DFT results

## Nb4GaC2P [P-6m2], substitutional Li on the Ga site, 1 in 4
hybrid DFT (HSE06) results
remark: doubtful: it includes the strain energy of another functional's geometry
substitution energy E_sub: 1.27 eV

## Ta5WRu4 intermetallic [P4/mmm], (110) surface plane, 9.0 Å film
r²SCAN+D3(BJ) results
work function: 4.65 eV